Computed values

[HISS] H interstitial near the amorphous ZrO2/amorphous Al2O3 interface, 2.2 Å inside a-Al2O3 from interface 1, coordinated by 1 O (q = +1) or 1 Al (q = -1) (remark: one site in one model; the same calculation in HSE06 missed its lab check): thermodynamic charge-state transition energy (+1/-1) measured from the valence band top of amorphous ZrO2 = 4.61 eV